Calculated properties

## unsupported 4-cation-layer Hf₀.₅Zr₀.₅O₂ (110) slab cleaved from the tetragonal P42/nmc phase, indexed on a 3.6 × 3.6 × 5.2 Å cell, Hf and Zr in alternate planes, in-plane lattice relaxed, with areas as cut, bare, held to its symmetry
one-shot HSE06 on r2SCAN+rVV10 orbitals and geometries results
remark: not checked against measurements; keeps its phase only while its symmetry is held
surface energy (mean of both faces): 1.94 J m-2
E_rel (reference: bulk monoclinic P21/c): 921.2 meV per cation